Computed values

Task: estimate the PBE result for Zn$_{4}$TeO$_{3}$ (P$\bar{4}$3m, cubic).
Answer: alloy formation enthalpy from the F$\bar{4}$3m parent compounds ZnTe and ZnO 253.4 meV/atom